Calculated properties

Q: What does r²SCAN give for a (111) thin film of Fr2PtI6 (around 13 Å in thickness, indices relative to the ordered structure's axes, outermost Fr exchanged for Cs)?
A: The electron affinity is 4.69 eV.

Task: estimate the GGA-PBEsol result for a bismuth-for-cadmium substitution in chalcopyrite CdSiP2 (1 out of 10) (remark: doubtful).
Answer: substitution energy 2.20 eV

Q: What does r²SCAN give for a selenium-for-sulfur substitution (next to 2 Nb and 1 Ta) in a sheet of HfTaNb2S8 (1 out of 24)?
A: The lattice constant a is 3.456 Å, the lattice constant b is 11.97 Å, the height between the outermost atoms is 3.315 Å, the mean distance from the doped site to its 3 nearest neighbours is 2.604 Å and the change in area per atom is 0.296 %.

Q: What does HSE give for a gold-for-platinum substitution in Hf5Co2Pt in #69 (1 out of 4) (remark: doubtful: it relaxed to a cell whose proportions differ from the given one's by over 8%)?
A: The substitution energy is 1.64 eV.

Task: estimate the HSE result for P substituting for N (next to 1 Ga, 2 Ge and 1 Zn) in Zn3Ga2Ge3N8 in P-4 (1 in 16).
Answer: calculated widest gap near the Fermi level 2.109 eV and calculated gap between filled and empty levels 2.109 eV

Q: What does HSE give for Ni2Si in #129 (remark: doubtful: it includes the strain energy of another functional's geometry)?
A: The energy of formation is -0.52 eV per atom.
Experimentally, Ni2Si (orthorhombic, Pnma) has a formation enthalpy of -34.1 kcal/mol (298 K).

Task: estimate the GGA-PBEsol result for ordered Hf0.5Zr1.5S3(010) surface in #12 (16.0 Å thick film).
Answer: surface energy 0.76 J/m²

Task: estimate the vdW-DF-cx result for LiAgScAlSe4 in #82.
Answer: energy of formation -1.02 eV per atom